PBEsol run on isolated Mo adatom on Pt(111) under 1.5% biaxial tensile strain finished: energy change on exchange with a surface atom = -1.341 eV
r2SCAN+rVV10 run on one Al adatom on the Au(111) surface biaxially compressed by 3% finished: energy change on exchange with a surface atom = -0.327 eV
r2SCAN+rVV10 run on Ti adatom on Ag(110) (remark: the adatom is metastable, as it's lower once it enters or rearranges the surface) finished: energy change on exchange with a surface atom = -0.334 eV
r2SCAN+rVV10 run on Sb adatom on Mo(211) (remark: the slab's magnetism may be an artefact) finished: energy change on exchange with a surface atom = 1.389 eV
r2SCAN+rVV10 run on a single W adatom on Cu(100) with Pd in a quarter of its top layer (remark: functionals disagree on its spin; the added element's arrangement is assumed) finished: energy change on exchange with a surface atom = -1.427 eV
RPBE run on Bi adatom on Fe(100) finished: energy change on exchange with a surface atom = 1.034 eV
PBEsol run on Zn adatom on Rh(110) finished: energy change on exchange with a surface atom = 0.451 eV
PBEsol run on single Co atom adsorbed on a pseudomorphic Ni bilayer on Ru(0001) (remark: it's partly embedded in the top layer; the added element's arrangement is assumed) finished: energy change on exchange with a surface atom = -0.006 eV